Calculated properties

With DFT (r2SCAN), we obtain for monoclinic cobaltous iodate (space group P21) a largest atomic moment of 2.56 μB, a magnetisation of 0.26 T and a lead of parallel spins over the best other order of 1 meV per magnetic atom.

With DFT (r2SCAN), we obtain for tetragonal Cs2Pt2B (space group I4/mmm) a lowest plasma frequency of any direction of 1.76 eV, a highest plasma frequency of any direction of 3.73 eV, a root-mean-square Fermi velocity of 4.73 10⁵ m/s, a resistivity times mean free path of 35.6 10⁻¹⁶ Ω m², a resistivity times mean free path, along the best axis of 18.6 10⁻¹⁶ Ω m² and a resistivity times mean free path, along the worst axis of 65.5 10⁻¹⁶ Ω m².

With r²SCAN+U, we obtain for tetragonal Li2AlBO4 (space group I-4) an energy of formation of -2.80 eV per atom.

With r²SCAN+rVV10, we obtain for rhombohedral PbGe7Te8 (space group R3m) a volume of 28.4 Å³ per atom.

With r²SCAN+rVV10, we obtain for trigonal K4CrSe2Cl3 (space group P3m1) an energy of formation of -1.78 eV per atom.

Calculations on Cu3PS4 (space group I-42m) with DFT (r2SCAN) yield an energy of formation of -0.36 eV per atom.

Calculations on Li3AlHfO5 (space group Cm) with DFT (r2SCAN) yield a volume of 9.1 Å³ per atom.

Calculations on NiGe (space group P63/mmc) with DFT (r2SCAN) yield a density of 7.93 g/cm³, an energy above competing phases of 28 meV/atom, a cohesive energy of 4.50 eV/atom and a states at Fermi level of 0.44 per eV per atom.